Computed values

## NbWCrN3 (P3m1)
r²SCAN results
density of states N(E) averaged over approximately E_F ± 0.4 eV: 0.533 states/eV per atom

## In3PSb2 (P3m1), neutral antisite In on the Sb sublattice (site 1 of 2), supercell of 24 atoms
PBEsol results
density of states N(E) averaged over approximately E_F ± 0.4 eV: 0.182 states/eV per atom